First-principles data

1. amorphous Al$_2$O$_3$ surface with an OH density of 7.2 nm⁻², reaction Si2H6 → SiH2(SiH3)* + H* (with one of the surface's OH pulled off it and onto the Si, so that the unit has no bond to the surface), A = 1.11 nm², P = 10 Pa: transition-state theory on HSE06-D3(BJ)//r²SCAN+rVV10 (remark: r2SCAN+rVV10 missed its lab check on sticking probabilities; a lower path may exist; includes a surface proton's move; one patch of a glass that a learned potential made; the saddle may be that of another motion; the slab has a lower form; with estimated vibrations) log10 of the rate constant of the reaction from the adsorbed state in s⁻¹ (250 °C) -1.3
2. bare Cu(111) slab, reaction Ru(tmm)(CO)3 → Ru(CO)3* + tmm* (Ru(tmm)(CO)3 = tricarbonyl(trimethylenemethane)ruthenium) at a full inhibitor layer of benzenethiol (bound by PhSH → C6H5S* + ½ H2; 5.4 per nm²), less one molecule per cell,, A = 1.48 nm², P = 10 Pa: transition-state theory on rev-vdW-DF2//r²SCAN+rVV10 (remark: not checked against measurements; a lower path may exist; from a constrained structure, not a true saddle; includes a rearrangement of the surface; the inhibitors move aside, over an unknown barrier; the top may be a constrained point on the way into the layer; with estimated vibrations) log10 of the rate constant of the reaction from the adsorbed state in s⁻¹ (250 °C) -29.3, log10 of the reaction probability per collision (250 °C) -44.5
3. bare Ru(0001), reaction HfI4 → HfI3* + I* at a full inhibitor layer of acetic acid (bound by AcOH → C2H3O2* + ½ H2; 7.6 per nm²), 1.57 nm² cell, gas at 10 Pa: transition-state theory on rev-vdW-DF2//r²SCAN+rVV10 (remark: not checked against measurements; from a constrained structure, not a true saddle; the inhibitors move aside, over an unknown barrier; the top may be a constrained point on the way into the layer; with estimated vibrations) log10 of the rate constant of the reaction from the adsorbed state in s⁻¹ (250 °C) -0.5
4. clean TiN(100) surface, reaction Mo(CO)6 → Mo(CO)5* + CO* at a full inhibitor layer of methanesulfonic acid (bound by MeSO3H → CH3SO3* + ½ H2; 5.6 per nm²), less one molecule per cell,, A = 1.78 nm², P = 10 Pa: transition-state theory on rev-vdW-DF2//r²SCAN+rVV10 (remark: not checked against measurements; a surface atom is drawn up, over an unknown barrier; from a constrained structure, not a true saddle; its electronic state is in doubt; with estimated vibrations) log10 of the rate constant of the reaction from the adsorbed state in s⁻¹ (250 °C) -32.7
5. dehydrated amorphous SiO$_2$ with 1.4 free OH groups per nm² and strained, exposed Si atoms, reaction [C2H6N]* + Ru(tmm)(CO)3 → [C2H6N]Ru(tmm)(CO)2* + CO (Ru(tmm)(CO)3 = tricarbonyl(trimethylenemethane)ruthenium) at a full inhibitor layer of (dimethylamino)trimethylsilane (bound by SiMe3(NMe2) → SiC3H9* + C2H6N*; 0.7 per nm²), A = 1.45 nm², P = 10 Pa: transition-state theory on optB88-vdW//r²SCAN+rVV10 (remark: not checked against measurements; an unconfirmed saddle; one patch of a glass that a learned potential made; the slab has a lower form; with estimated vibrations) log10 of the rate constant of the reaction from the adsorbed state in s⁻¹ (250 °C) -8.9
6. amorphous HfO$_2$ surface with an OH density of 6.7 nm⁻², reaction GaCl3 → GaCl2* + Cl* at a full inhibitor layer of aniline (bound by aniline + OH* → C6H6N* + H2O; 4.2 per nm²), less one molecule per cell,, A = 1.19 nm², P = 10 Pa: transition-state theory on ωB97M-V//r²SCAN+rVV10 (remark: not checked against measurements; one patch of a glass that a learned potential made; with estimated vibrations) log10 of the rate constant of the reaction from the adsorbed state in s⁻¹ (250 °C) 9.4
7. bare Co(0001) slab, reaction RuCpEt(CO)2 → Ru(C5H5)Et(CO)* + CO* (RuCpEt(CO)2 = dicarbonyl(cyclopentadienyl)(ethyl)ruthenium), A = 0.84 nm², P = 10 Pa: transition-state theory on optB88-vdW//r²SCAN+rVV10 (remark: r2SCAN+rVV10 missed its lab check on sticking probabilities) log10 of the rate constant of the reaction from the adsorbed state in s⁻¹ (250 °C) 12.2
8. w-CoO(0001) with a bridging OH density of 5.7 × 10¹⁴ cm⁻² (Co native oxide model), reaction Mo(cht)(CO)3 → Mo(cht)(CO)2* + CO (Mo(cht)(CO)3 = tricarbonyl(cycloheptatriene)molybdenum), A = 1.40 nm², P = 10 Pa: transition-state theory on rev-vdW-DF2//r²SCAN+rVV10 (remark: this method missed its lab check on sticking probabilities; an approximate top, which may be no true saddle; includes a rearrangement of the surface; the adsorbed molecule has a nearly broken bond; the saddle may be that of another motion; this method nearly closes the oxide's gap) log10 of the rate constant of the reaction from the adsorbed state in s⁻¹ (250 °C) 6.2